Simulation summary

crystal & case & functional & remark & quadrupole coupling C_Q of ¹¹⁵In [MHz] \\
\hline
amorphous InGaZnO4 of low density (5.53 g/cm³) & In atom (bonded to 5 O; 2.39 Å from the defect) at an O vacancy (charge 0; the missing O was bonded to 2 In and 2 Ga; nearest metals Ga at 1.7 Å, In at 1.8 Å, In at 2.4 Å, Ga at 2.5 Å and In at 3.3 Å) & HSE06 on r2SCAN geometries & such values missed their lab check, which had only other elements; a learned potential made the glass & 320 \\